When Ti3Ni2Si (#227) is calculated with DFT-PBEsol, the average volume per atom is 13.4 Å³ per atom. We ran r²SCAN+rVV10 on Li3Ir3In2 (102) (#115) and found that its specific surface energy is 1.48 J/m2. We ran DFT (r2SCAN) on GaAsO4 (#20) and found that its B_0 is 19 GPa. When trirutile ZnTa2O6 is calculated with DFT (r2SCAN), the density ρ is 8.42 g/cm^3, the formation energy ΔE_cp relative to the most competing phases is 7 meV atom⁻¹ and the cohesive energy is 6.61 eV per atom. We ran r²SCAN+rVV10 on HgBe4Te5 (#82) and found that its magnetization M is 0.00 μ_B/atom. We ran r²SCAN+rVV10 on Ta4Se9 (#156) and found that its E_form is -0.77 eV per atom. When CaSiN2 (#19) is calculated with DD-r²SCANH, the calculated energy gap is 5.46 eV. In experiments on CaSiN2 (orthorhombic, Pbca), the optical gap is 4.16 eV (approximate value, diffuse reflection spectrum). When Mn5Co2Rh2Au4Si (#65) is calculated with DFT (r2SCAN), the density ρ is 11.63 g/cm^3, the cohesive energy is 4.25 eV per atom and the DOS(E_F) is 0.249 per eV per atom. When Ga2Al2GeSb2Te (#16) is calculated with r²SCAN+rVV10, the average volume per atom is 27.6 Å³ per atom. When the (110) surface of Tb3Pd3Ga8 (Imm2) is calculated with DFT (r2SCAN), the specific surface energy is 1.24 J/m2. We ran r²SCAN+rVV10 on RbSiF5 (#8) and found that its B_0 is 8 GPa. When Hf3Pb2CN (R3m) is calculated with DFT (r2SCAN), the density ρ is 12.14 g/cm^3, the cohesive energy is 6.19 eV per atom and the DOS(E_F) is 0.238 per eV per atom.